formula	symmetry	functional	remark	ΔEf [eV per atom]
monoclinic ZnMg₃SeTe₂S	Pm	PET-MAD-S 1.6 (machine-learned potential)	-	-1.14
LaPtAs	P-6m2	vdW-DF2	-	-1.27
rhombohedral K₂LiSb	R3m	DFT (PBEsol)	-	-0.44
orthorhombic TaRuIrCu	Pmmm	DFT-LDA	doubtful: it includes the strain energy of another functional's geometry	-0.27